Relaxed structures from a DFT study of interstitial Cu at the P core of the Lomer edge dislocation in InP (F-43m)

They can include metastable forms and reference structures, such as a clean host or a free molecule. Learned potentials proposed many of the starting structures, and made any amorphous part.

The defect in the dipole's cell (CuIn280P280, charge +3), relaxed in r2SCAN:
561
Lattice="20.6708 -20.9767 -2.0937 20.6722 20.9767 2.0832 0 0 16.707" pbc="T T T"
In 9.646 -1.172 -0.067
In 12.376 -1.165 -0.066
In 20.706 -18.763 -0.007
P 22.864 -17.255 -0.007
P 18.733 -17.212 -0.005
In 21.269 -12.778 -0.005
In 25.407 -12.804 -0.006
In 17.216 -12.66 -0.005
In 13.141 -12.454 -0.007
P 23.354 -11.267 -0.004
P 27.56 -11.346 -0.006
P 19.286 -11.205 -0.003
P 11.029 -11.103 -0.006
P 15.244 -11.103 -0.012
In 13.102 -6.95 -0.011
In 8.943 -6.949 -0.013
In 17.191 -6.854 0.004
In 21.232 -6.765 -0.002
In 25.384 -6.747 -0.003
In 29.598 -6.65 -0.007
In 33.812 -6.647 -0.008
P 11.025 -5.573 -0.031
P 6.937 -5.448 -0.017
P 15.112 -5.447 -0.014
P 19.138 -5.259 0.035
P 23.253 -5.24 0.006
P 27.427 -5.176 -0.005
P 35.977 -5.173 -0.009
P 31.702 -5.058 -0.008
In 1.559 -0.766 -0.004
In 5.701 -0.844 -0.015
In 16.309 -0.826 0
In 20.454 -0.731 0.014
In 24.699 -0.737 -0.004
In 38.7 -0.736 -0.01
In 28.979 -0.647 -0.007
In 34.423 -0.648 -0.008
P 9.114 -2.645 1.987
P 12.928 -2.642 1.983
In 8.53 2.032 2.049
P 20.227 -20.203 2.083
In 23.129 -15.782 2.082
In 19.008 -15.749 2.083
P 21.114 -14.251 2.082
P 25.288 -14.313 2.082
P 17.122 -14.087 2.083
In 19.304 -9.765 2.086
In 23.377 -9.768 2.084
In 27.561 -9.796 2.083
In 11.024 -9.713 2.085
In 15.229 -9.72 2.083
P 8.921 -8.344 2.077
P 13.131 -8.346 2.077
P 17.272 -8.264 2.091
P 25.459 -8.259 2.086
P 21.321 -8.229 2.088
P 29.627 -8.202 2.082
In 11.021 -4.251 2.089
In 7.023 -4.05 2.069
In 15.014 -4.046 2.072
In 18.902 -3.765 2.1
In 23.03 -3.74 2.083
In 27.276 -3.662 2.082
In 36.129 -3.662 2.079
In 31.704 -3.509 2.08
P 5.258 -2.28 2.081
P 16.78 -2.274 2.082
P 20.878 -2.221 2.072
P 25.051 -2.207 2.083
P 38.344 -2.206 2.078
P 29.371 -2.114 2.082
P 34.028 -2.115 2.08
In 13.504 2.044 2.051
In 4.217 2.196 2.075
In 17.825 2.211 2.079
In 22.013 2.215 2.079
In 37.287 2.247 2.078
In 26.11 2.25 2.082
In 29.923 2.759 2.081
In 33.474 2.756 2.08
P 11.022 3.235 2.079
P 6.477 3.612 2.091
P 15.566 3.616 2.089
P 19.856 3.724 2.082
P 23.987 3.761 2.08
P 27.814 4.071 2.081
P 35.582 4.068 2.08
P 31.699 4.471 2.08
In 8.953 8.024 2.085
In 13.103 8.031 2.085
In 17.321 8.183 2.086
In 21.457 8.208 2.085
In 25.508 8.324 2.083
In 29.589 8.52 2.079
P 11.026 9.618 2.086
P 15.166 9.636 2.085
P 19.373 9.715 2.085
P 23.439 9.776 2.083
P 27.487 9.869 2.078
In 25.518 14.134 2.08
In 17.361 14.242 2.084
In 21.511 14.232 2.082
P 23.592 15.745 2.08
P 19.482 15.752 2.083
In 20.705 -18.762 4.173
P 22.864 -17.254 4.172
P 18.732 -17.21 4.172
In 21.269 -12.78 4.171
In 25.406 -12.804 4.17
In 17.215 -12.66 4.173
In 13.135 -12.462 4.173
P 23.354 -11.269 4.17
P 27.56 -11.347 4.17
P 19.286 -11.209 4.172
P 11.026 -11.106 4.174
P 15.237 -11.112 4.173
In 8.922 -6.97 4.174
In 13.121 -6.972 4.173
In 17.194 -6.841 4.173
In 21.215 -6.749 4.171
In 25.369 -6.736 4.17
In 29.592 -6.647 4.169
In 33.81 -6.647 4.168
P 11.024 -5.614 4.174
P 6.943 -5.435 4.174
P 15.103 -5.436 4.173
P 19.127 -5.235 4.172
P 23.239 -5.224 4.171
P 27.421 -5.173 4.17
P 35.977 -5.173 4.168
P 31.699 -5.058 4.169
In 9.089 -1.527 4.175
In 12.949 -1.527 4.173
In 1.546 -0.772 4.176
In 5.636 -0.839 4.175
In 16.396 -0.826 4.173
In 20.498 -0.763 4.172
In 24.699 -0.733 4.171
In 38.698 -0.737 4.167
In 28.979 -0.646 4.17
In 34.422 -0.648 4.168
P 7.946 0.655 4.175
P 14.092 0.658 4.173
P 3.727 0.77 4.176
P 18.316 0.771 4.172
P 22.492 0.773 4.171
P 26.707 0.829 4.171
P 36.689 0.829 4.167
P 30.582 1.379 4.169
P 32.814 1.376 4.169
In 11.024 4.837 4.174
In 6.665 5.116 4.175
In 15.384 5.125 4.173
In 19.594 5.203 4.172
In 23.713 5.227 4.171
In 27.701 5.504 4.169
In 35.695 5.5 4.167
In 31.7 5.823 4.167
P 8.925 6.456 4.174
P 13.125 6.459 4.173
P 17.435 6.667 4.172
P 21.61 6.727 4.171
P 25.599 6.888 4.169
P 29.594 7.132 4.168
P 33.806 7.134 4.164
In 11.03 11.181 4.174
In 15.172 11.188 4.173
In 19.353 11.219 4.172
In 23.42 11.221 4.171
In 27.491 11.264 4.166
P 17.269 12.724 4.173
P 25.451 12.722 4.171
P 13.1 12.776 4.174
P 21.405 12.757 4.171
In 19.698 17.235 4.171
In 23.806 17.203 4.168
P 21.837 18.756 4.169
In 18.902 -3.765 6.244
P 20.23 -20.206 6.26
In 23.127 -15.781 6.261
In 19.007 -15.749 6.261
P 21.113 -14.25 6.26
P 25.287 -14.314 6.256
P 17.122 -14.086 6.262
In 19.304 -9.765 6.258
In 23.377 -9.769 6.256
In 27.561 -9.796 6.256
In 11.024 -9.712 6.263
In 15.228 -9.72 6.263
P 8.92 -8.345 6.271
P 13.131 -8.346 6.27
P 17.272 -8.264 6.255
P 25.459 -8.259 6.254
P 21.321 -8.23 6.254
P 29.627 -8.202 6.257
In 11.02 -4.251 6.259
In 7.022 -4.05 6.28
In 15.013 -4.046 6.274
In 23.03 -3.741 6.259
In 27.276 -3.662 6.257
In 36.128 -3.662 6.256
In 31.704 -3.509 6.257
P 5.257 -2.28 6.269
P 16.781 -2.275 6.264
P 20.878 -2.221 6.271
P 25.051 -2.207 6.258
P 38.344 -2.206 6.255
P 29.371 -2.115 6.258
P 34.028 -2.115 6.256
In 8.529 2.033 6.3
In 13.504 2.045 6.295
In 4.217 2.196 6.277
In 17.826 2.211 6.265
In 22.013 2.215 6.263
In 37.287 2.249 6.255
In 26.111 2.251 6.258
In 29.924 2.761 6.257
In 33.474 2.757 6.257
P 11.022 3.235 6.269
P 6.477 3.612 6.259
P 15.566 3.616 6.256
P 19.856 3.724 6.262
P 23.988 3.762 6.262
P 27.815 4.072 6.258
P 35.581 4.07 6.256
P 31.701 4.474 6.257
In 8.953 8.024 6.265
In 13.102 8.031 6.262
In 17.321 8.182 6.259
In 21.457 8.207 6.258
In 25.508 8.324 6.255
In 29.586 8.519 6.257
P 11.026 9.618 6.262
P 15.166 9.636 6.261
P 19.372 9.715 6.259
P 23.439 9.775 6.258
P 27.487 9.871 6.257
In 25.52 14.139 6.258
In 17.361 14.242 6.261
In 21.511 14.231 6.26
P 23.592 15.747 6.259
P 19.483 15.752 6.26
P 9.113 -2.646 6.362
P 12.928 -2.641 6.363
In 20.705 -18.764 8.349
P 22.862 -17.256 8.347
P 18.732 -17.212 8.348
In 21.268 -12.778 8.348
In 25.406 -12.805 8.345
P 23.354 -11.268 8.344
P 27.56 -11.346 8.344
P 19.286 -11.205 8.348
In 17.191 -6.854 8.341
In 21.232 -6.766 8.345
In 25.384 -6.747 8.343
In 29.598 -6.65 8.345
In 33.812 -6.647 8.345
P 19.138 -5.26 8.309
P 23.253 -5.24 8.335
P 27.427 -5.176 8.344
P 35.977 -5.174 8.345
P 31.702 -5.058 8.345
In 16.31 -0.826 8.345
In 20.454 -0.731 8.33
In 24.699 -0.737 8.345
In 38.7 -0.736 8.344
In 28.979 -0.647 8.345
In 34.423 -0.648 8.344
P 26.704 0.829 8.347
P 36.69 0.828 8.343
P 30.581 1.38 8.345
P 32.814 1.376 8.345
In 15.383 5.126 8.344
In 19.595 5.21 8.345
In 23.719 5.241 8.343
In 27.703 5.505 8.346
In 35.695 5.5 8.345
In 31.701 5.824 8.347
P 13.124 6.461 8.35
P 17.434 6.669 8.346
P 21.611 6.732 8.347
P 25.605 6.896 8.345
P 29.595 7.133 8.347
P 33.806 7.134 8.349
In 15.172 11.188 8.349
In 19.354 11.218 8.348
In 23.42 11.22 8.345
In 27.49 11.263 8.349
P 17.27 12.723 8.349
P 25.45 12.721 8.345
P 13.1 12.776 8.35
P 21.405 12.756 8.348
In 19.698 17.235 8.349
In 17.216 -12.66 8.351
In 13.141 -12.454 8.354
P 11.029 -11.103 8.354
P 15.244 -11.103 8.358
In 13.102 -6.95 8.358
In 8.942 -6.949 8.361
P 11.025 -5.574 8.379
P 6.937 -5.448 8.366
P 15.111 -5.446 8.361
In 9.646 -1.171 8.415
In 12.375 -1.163 8.412
In 1.559 -0.766 8.356
In 5.7 -0.844 8.365
P 7.915 0.63 8.361
P 14.109 0.638 8.357
P 3.747 0.744 8.354
P 18.272 0.755 8.354
P 22.482 0.761 8.359
In 11.025 4.837 8.365
In 6.662 5.112 8.352
P 8.924 6.454 8.352
In 11.03 11.18 8.351
In 23.806 17.202 8.35
P 21.837 18.756 8.35
In 18.844 -3.766 10.322
P 20.231 -20.208 10.436
In 19.008 -15.75 10.437
In 23.127 -15.783 10.435
P 21.114 -14.251 10.435
P 25.284 -14.31 10.434
P 17.124 -14.088 10.438
In 19.307 -9.769 10.438
In 23.384 -9.774 10.435
In 27.565 -9.799 10.433
In 11.029 -9.706 10.443
In 15.237 -9.703 10.445
P 8.926 -8.34 10.449
P 13.135 -8.338 10.448
P 25.464 -8.263 10.432
P 17.29 -8.246 10.443
P 21.326 -8.236 10.432
P 29.63 -8.203 10.434
In 11.02 -4.134 10.447
In 7.048 -4.017 10.447
In 14.976 -4.011 10.434
In 23.076 -3.77 10.423
In 27.291 -3.668 10.434
In 36.129 -3.662 10.433
In 31.708 -3.509 10.434
P 9.07 -2.589 10.445
P 12.965 -2.578 10.443
P 5.248 -2.281 10.445
P 16.773 -2.263 10.428
P 25.068 -2.209 10.433
P 38.343 -2.206 10.432
P 29.378 -2.113 10.434
P 34.029 -2.115 10.433
In 4.211 2.189 10.445
In 17.814 2.232 10.425
In 22.02 2.244 10.424
In 37.287 2.247 10.432
In 26.112 2.252 10.434
In 29.924 2.76 10.434
In 33.474 2.755 10.434
P 11.023 3.221 10.441
P 6.462 3.619 10.441
P 15.57 3.634 10.436
P 19.855 3.731 10.435
P 23.999 3.777 10.432
P 27.816 4.071 10.435
P 35.581 4.068 10.433
P 31.701 4.472 10.434
In 8.952 8.023 10.441
In 13.104 8.03 10.439
In 17.321 8.183 10.435
In 21.458 8.209 10.435
In 25.509 8.325 10.436
In 29.589 8.521 10.436
P 11.026 9.616 10.438
P 15.167 9.636 10.438
P 19.373 9.715 10.436
P 23.44 9.777 10.435
P 27.488 9.87 10.439
In 25.518 14.133 10.437
In 17.361 14.242 10.438
In 21.511 14.231 10.437
P 23.591 15.745 10.438
P 19.482 15.751 10.437
P 20.914 -2.23 10.458
In 8.504 2.029 10.453
In 13.527 2.039 10.451
In 20.705 -18.764 12.524
P 22.862 -17.256 12.524
P 18.732 -17.212 12.525
In 21.271 -12.781 12.524
In 25.408 -12.806 12.524
In 17.217 -12.662 12.526
In 13.141 -12.457 12.527
P 23.356 -11.269 12.525
P 27.561 -11.346 12.523
P 19.288 -11.208 12.526
P 11.03 -11.107 12.527
P 15.245 -11.107 12.526
In 8.951 -6.927 12.528
In 13.102 -6.927 12.527
In 17.172 -6.828 12.526
In 21.228 -6.78 12.525
In 25.39 -6.753 12.523
In 29.601 -6.651 12.522
In 33.813 -6.648 12.522
P 11.028 -5.546 12.527
P 6.938 -5.439 12.528
P 15.111 -5.416 12.527
P 19.157 -5.206 12.525
P 23.255 -5.246 12.524
P 27.431 -5.177 12.523
P 35.978 -5.173 12.521
P 31.703 -5.058 12.522
Cu 20.412 -3.22 12.525
In 9.643 -1.221 12.527
In 12.381 -1.213 12.527
In 1.563 -0.767 12.529
In 5.714 -0.84 12.528
In 16.309 -0.835 12.526
In 24.71 -0.749 12.524
In 38.701 -0.736 12.52
In 20.452 -0.567 12.525
In 28.982 -0.647 12.523
In 34.424 -0.648 12.521
P 7.934 0.619 12.528
P 14.101 0.623 12.526
P 3.751 0.742 12.529
P 18.237 0.791 12.525
P 22.525 0.81 12.524
P 26.705 0.829 12.524
P 36.69 0.828 12.52
P 30.582 1.379 12.522
P 32.814 1.375 12.522
In 11.024 4.828 12.527
In 6.659 5.116 12.528
In 15.386 5.133 12.526
In 19.594 5.21 12.525
In 23.717 5.238 12.524
In 27.702 5.504 12.523
In 35.696 5.499 12.522
In 31.701 5.822 12.522
P 8.924 6.452 12.527
P 13.123 6.459 12.527
P 17.437 6.674 12.526
P 21.611 6.732 12.524
P 25.604 6.894 12.524
P 29.596 7.132 12.523
P 33.807 7.132 12.523
In 11.032 11.179 12.527
In 15.173 11.188 12.526
In 19.354 11.217 12.526
In 23.421 11.22 12.524
In 27.496 11.27 12.527
P 17.27 12.723 12.526
P 25.45 12.719 12.526
P 13.101 12.775 12.527
P 21.405 12.755 12.525
In 19.697 17.236 12.526
In 23.807 17.207 12.526
P 21.834 18.756 12.525
P 20.23 -20.206 14.613
In 19.009 -15.75 14.613
In 23.128 -15.781 14.611
P 21.114 -14.25 14.614
P 25.288 -14.313 14.614
P 17.124 -14.088 14.614
In 19.307 -9.77 14.613
In 23.384 -9.773 14.613
In 27.565 -9.799 14.612
In 11.029 -9.706 14.612
In 15.237 -9.703 14.608
P 8.926 -8.341 14.607
P 13.135 -8.338 14.606
P 25.464 -8.262 14.615
P 17.29 -8.246 14.609
P 21.325 -8.235 14.618
P 29.63 -8.203 14.612
In 11.02 -4.135 14.606
In 7.047 -4.017 14.609
In 14.976 -4.011 14.62
In 23.076 -3.77 14.626
In 27.291 -3.668 14.612
In 36.129 -3.662 14.609
In 31.708 -3.509 14.611
P 9.07 -2.589 14.609
P 12.965 -2.578 14.61
P 5.248 -2.28 14.612
P 16.773 -2.263 14.624
P 20.914 -2.23 14.593
P 25.068 -2.209 14.615
P 38.343 -2.206 14.608
P 29.378 -2.114 14.612
P 34.029 -2.115 14.61
In 8.504 2.029 14.603
In 13.527 2.039 14.601
In 4.211 2.189 14.614
In 17.814 2.233 14.626
In 22.019 2.244 14.625
In 37.287 2.247 14.609
In 26.112 2.251 14.613
In 29.924 2.76 14.611
In 33.475 2.755 14.611
P 11.023 3.222 14.613
P 6.462 3.619 14.616
P 15.569 3.634 14.617
P 19.855 3.731 14.615
P 23.999 3.777 14.616
P 27.816 4.071 14.611
P 35.582 4.068 14.61
P 31.701 4.471 14.611
In 8.953 8.022 14.614
In 13.105 8.03 14.614
In 17.321 8.183 14.616
In 21.457 8.208 14.614
In 25.509 8.325 14.612
In 29.589 8.52 14.611
P 11.027 9.616 14.616
P 15.167 9.636 14.615
P 19.372 9.715 14.615
P 23.439 9.775 14.613
P 27.488 9.868 14.612
In 25.526 14.141 14.612
In 17.362 14.242 14.615
In 21.512 14.232 14.613
P 23.591 15.744 14.613
P 19.482 15.751 14.614
In 18.844 -3.766 14.729
P 7.917 0.63 16.695
P 14.109 0.638 16.696
P 3.748 0.744 16.704
P 18.271 0.755 16.697
P 22.481 0.761 16.69
P 26.704 0.828 16.701
P 36.69 0.828 16.697
P 30.581 1.379 16.699
P 32.814 1.375 16.699
In 11.025 4.837 16.69
In 6.663 5.112 16.705
In 15.383 5.127 16.709
In 19.595 5.21 16.705
In 23.718 5.24 16.706
In 27.702 5.504 16.7
In 35.696 5.499 16.698
In 31.701 5.822 16.699
P 8.924 6.454 16.704
P 13.124 6.461 16.704
P 17.434 6.669 16.706
P 21.611 6.733 16.703
P 25.605 6.895 16.702
P 29.595 7.131 16.699
P 33.807 7.132 16.698
In 11.032 11.179 16.704
In 15.173 11.188 16.704
In 19.354 11.218 16.703
In 23.421 11.22 16.701
In 27.495 11.269 16.697
P 17.27 12.723 16.703
P 25.45 12.719 16.698
P 13.101 12.776 16.704
P 21.406 12.756 16.702
In 19.697 17.236 16.701
In 23.807 17.207 16.698
P 21.834 18.757 16.7
